Computed values

| crystal | space group | system | functional | IP [eV] |
|---|---|---|---|---|
| anti-Ruddlesden–Popper Ca4Bi2O(001) surface | - | outermost layer Ca, subsurface Bi, from the bulk band edges | r²SCAN+rVV10 | 3.92 |
| monoclinic MgZnSe2(010) surface | Cm, #8 | outermost layer MgZnSe2, subsurface MgZnSe2, from the bulk band edges | r²SCAN+rVV10 | 6.24 |
| Cu2ZnSiTe2Se2 | Fmm2 | (111) surface, ending in half a plane of Zn over Te, from the bulk band edges | HSE06 | 4.75 |
| rhombohedral Na2Mn3Cl8(0001) surface | R-3m, #166 | outermost layer Na, subsurface 4 Cl, from the bulk band edges | r²SCAN+U | 5.52 |
| rhombohedral GaRhF6(01-12) surface | R-3, #148 | outermost layer F, subsurface 2 F, from the bulk band edges | HSE06 | 10.44 |
| Ga(SO4)F | P-1 | (001) surface, ending in half a plane of Ga over O, from the bulk band edges | r2SCAN | 9.61 |
| BaCaFe4O8 | P-31m | (0001) surface, ending in half a plane of Ca over 3 O, from the bulk band edges | r²SCAN+U | 4.17 |
| tetragonal Ca6MoO8(110) surface | I4/mmm, #139 | outermost layer Ca2MoO4, subsurface O, from the bulk band edges | r²SCAN+U | 3.33 |
| M'-gadolinium tantalate(11-1) surface | - | outermost layer O, subsurface 2 O, from the bulk band edges | r2SCAN | 7.40 |
| triclinic C20H26MnN4O12S2(011) surface | P-1, #2 | outermost layer H, subsurface H2O and 2 O, from the bulk band edges | r²SCAN+rVV10 | 4.87 |
| hexagonal WMo3Se8(0001) surface | P-6m2, #187 | outermost layer Se, subsurface W, from the bulk band edges | HSE06 | 5.28 |
| cubic Al4SbAs3(100) surface | P-43m, #215 | outermost layer a half-occupied layer of Al, subsurface 2 As, from the bulk band edges | HSE06 | 5.85 |
| trigonal Ga2Al4O9(10-10) surface | P-3c1, #165 | outermost layer O, subsurface Al2O2, from the bulk band edges | r2SCAN | 8.05 |
| AgSnO(AsO4) | C2/c | (110) surface, ending in O over AgOAs, from the bulk band edges | HSE06 | 7.84 |
| monoclinic Cu2ZnSiSe3S(001) surface | Cm, #8 | outermost layer a half-occupied layer of Cu, subsurface 2 Se, from the bulk band edges | HSE06 | 5.06 |
| tetragonal Ca3MgTe4(111) surface | P4/mmm, #123 | outermost layer CaTe, subsurface CaTe and MgTe, from the bulk band edges | HSE06 | 4.86 |